Simulation summary

* KTlIn2Br4 [P2/m]: r²SCAN+rVV10 shifted to the HSE06 gap refractive index at long wavelengths 2.15, electronic permittivity 4.64, refractive index at 589 nm 2.32, birefringence at long wavelengths 0.006, birefringence at 589 nm 0.013, onset of direct absorption at 1 per μm 2.39 eV
* MgHgSe2 [P1]: r²SCAN+rVV10 electron density of states mass 0.19 m_e, effective density of conduction states at 300 K 2e+18 per cm³, distance to the next conduction band 1.40 eV, hole mass 1.1 m_e, hole density of states mass 1.7 m_e, effective density of valence states at 300 K 5.5e+19 per cm³
* SrIrAl11 [C2/m]: r2SCAN interband ε2 (0.5 eV) 128, interband ε2 (0.75 eV) 88, interband ε2 (1 eV) 65, interband ε2 (1.25 eV) 49, interband ε2 (1.5 eV) 41, interband ε2 (2 eV) 30
* Ag2HgGeTe4 [I-42m]: HSE06 theoretical least direct gap 0.23 eV, theoretical band gap with spin-orbit coupling 0.00 eV
* LaAg8In3 [P3m1]: r2SCAN resistivity times mean free path along worst axis 27.8 ×10⁻¹⁶ Ω m²
* ScPdSn [P-62m]: r2SCAN permittivity at 633 nm (ε1) 8.5, permittivity at 633 nm (ε2) 22
* YPd4Ge12 [Im-3]: r2SCAN formation energy -0.20 eV per atom
* Ba2CoN2 [C2/m]: r2SCAN mean spins with what they induce (Co) 1.91 μB
* Cu2C3N3H5I2 [P-1]: r²SCAN+SOC r2SCAN gap with the coupling 2.13 eV
* La2FeNiGe4 [Amm2]: r2SCAN plasma frequency 2.27 eV, rms Fermi velocity 3.21 ×10⁵ m/s, resistivity times mean free path 33.2 ×10⁻¹⁶ Ω m², lowest plasma frequency 2.06 eV, highest plasma frequency 2.58 eV, resistivity times mean free path along best axis 25.0 ×10⁻¹⁶ Ω m²
* Tl6ICl5 [C2/m]: r²SCAN+rVV10 electron density of states mass 0.50 m_e, effective density of conduction states at 300 K 8.8e+18 per cm³, distance to the next conduction band 0.74 eV, hole mass 0.48 m_e, hole density of states mass 0.63 m_e, effective density of valence states at 300 K 1.2e+19 per cm³
* Ba2AuIn [P4/mmm]: r2SCAN absorption of a small sphere in water (400 to 700 nm) 38 μm²/μm³, absorption of a small sphere in water (700 to 1350 nm) 6.5 μm²/μm³
* SnTaS4 [C2/m]: r²SCAN+rVV10 reflectance (450 nm) 31 %, reflectance (550 nm) 32 %, reflectance (633 nm) 35 %, reflectance (650 nm) 35 %
* BiPaS3 [P21/m]: r²SCAN+rVV10 nearest neighbours (Bi–S) 2.64 Å, nearest neighbours (Pa–S) 2.75 Å
* Ag5Au5Ga2 [C2/m]: r2SCAN interband ε2 (0.5 eV) 105, interband ε2 (0.75 eV) 63, interband ε2 (1 eV) 44, interband ε2 (1.25 eV) 25, interband ε2 (1.5 eV) 17, interband ε2 (2 eV) 9.3
* Ba6Y2PtRu3O18 [P3m1]: r2SCAN largest spin moment within a sphere 1.46 μB